monoclinic Br2LaS2Sb in P21/c by r2SCAN + spin-orbit coupling → valence spin splitting 0.00 meV, valence spin splitting coefficient α 0.00 eV Å, conduction spin splitting 0.00 meV, conduction spin splitting coefficient α 0.00 eV Å
orthorhombic Cu2GeS2Te in Imm2 by r2SCAN + spin-orbit coupling → valence spin splitting 20 meV, valence spin splitting coefficient α 0.92 eV Å, conduction spin splitting 14 meV
trigonal potassium bismuth cadmium bromide KBiCdBr6 in P-31c by r2SCAN + spin-orbit coupling → valence spin splitting 0.00 meV, valence spin splitting coefficient α 0.00 eV Å, conduction spin splitting 0.00 meV, conduction spin splitting coefficient α 0.00 eV Å
monoclinic BaO8P2Pd in C2/m by r2SCAN + spin-orbit coupling → valence spin splitting 0.00 meV, valence spin splitting coefficient α 0.00 eV Å, conduction spin splitting 0.00 meV, conduction spin splitting coefficient α 0.00 eV Å
LaMoN3 in Pm by r2SCAN + spin-orbit coupling → valence spin splitting 0.00 meV, conduction spin splitting 0.00 meV, conduction spin splitting coefficient α 0.09 eV Å
monoclinic tantalum niobium oxide TaNbO5 in Cc by r2SCAN + spin-orbit coupling → valence spin splitting 0.00 meV, conduction spin splitting 11 meV, conduction spin splitting coefficient α 0.12 eV Å
CsNBr in P-3m1 by r2SCAN + spin-orbit coupling → valence spin splitting 0.00 meV, valence spin splitting coefficient α 0.00 eV Å, conduction spin splitting 0.00 meV, conduction spin splitting coefficient α 0.00 eV Å
monoclinic InLi4O6Sb in C2 by r2SCAN + spin-orbit coupling → valence spin splitting 7 meV, conduction spin splitting 0.00 meV
C4O2SCl4 in C2/c by r2SCAN + spin-orbit coupling → valence spin splitting 0.00 meV, valence spin splitting coefficient α 0.00 eV Å, conduction spin splitting 0.00 meV, conduction spin splitting coefficient α 0.00 eV Å
PbTiSiO5 in C2/c by r2SCAN + spin-orbit coupling → valence spin splitting 0.00 meV, valence spin splitting coefficient α 0.00 eV Å, conduction spin splitting 0.00 meV, conduction spin splitting coefficient α 0.00 eV Å
tetragonal H8Li3N4Na in I-4 by r2SCAN + spin-orbit coupling → valence spin splitting 0.00 meV, conduction spin splitting 0.00 meV
orthorhombic barium calcium aluminum oxide BaCaAl4O8 in Imm2 by r2SCAN + spin-orbit coupling → valence spin splitting 0.00 meV, conduction spin splitting 0.00 meV